Simulation summary

We ran HSE06 on complex of one oxygen vacancy and 2 fluorine atoms near the a-SiO2/a-InGaZnO4 interface (0.8 Å from interface 1 on the amorphous InGaZnO4 side) (remark: one site in one model; a lower structure may be missing; not checked against measurements) and found that its binding energy against dissociation into 2 free F atoms (positive = bound), at EF = EV + Eg/2 of amorphous InGaZnO4 is 6.59 eV and its −ΔE for the capture of 2 free F atoms, EF at the CBM of a-InGaZnO4 is 9.21 eV. We ran HISS on an N vacancy with added 2 F near the interface of Al2O3 on GaN(0001) (Al2O3/GaN interface 1, gallium-polar (0001) orientation of the GaN, 1.5 Å into the GaN) (remark: one site in one model; the defect moves or rebonds away from this site; includes a wider rearrangement of the stack; not checked against measurements) and found that its Eb relative to 2 free F atoms (positive if bound), at fixed charge q = +1 is 8.61 eV, its binding energy (positive if bound) relative to 2 free F atoms (Fermi level at the VBM of GaN) is 4.79 eV and its binding energy (positive if bound) relative to 2 free F atoms (Fermi level at mid-gap of GaN) is 8.61 eV. When complex of one oxygen vacancy and 2 fluorine atoms near the a-HfO2/a-InGaZn4O7 interface (1.8 Å from interface 1 on the amorphous HfO2 side) is calculated with HSE06 (remark: one site in one model; the defect moves or rebonds away from this site; a lower structure may be missing; not checked against measurements), the binding energy against dissociation into 2 free F atoms (positive = bound), at EF = EV of amorphous InGaZn4O7 is 3.07 eV, the binding energy against dissociation into 2 free F atoms (positive = bound), at EF = EV + Eg/2 of amorphous InGaZn4O7 is 5.54 eV and the −ΔE for the capture of 2 free F atoms, EF at the CBM of a-InGaZn4O7 is 8.01 eV. When an O vacancy with added 2 F near the interface of amorphous Al2O3 on amorphous InGaZnO4 (0.7 Å into the amorphous InGaZnO4 from interface 2) is calculated with r2SCAN (remark: one site in one model; not checked against measurements), the Eb relative to 2 free F atoms (positive if bound), at fixed charge q = +1 is 10.66 eV and the Eb relative to 2 free F atoms (positive if bound), at fixed charge q = 0 is 11.12 eV.